Within PBEsol, TiSiO4 (I41md) is found to have a volume of 9.1 Å³/atom.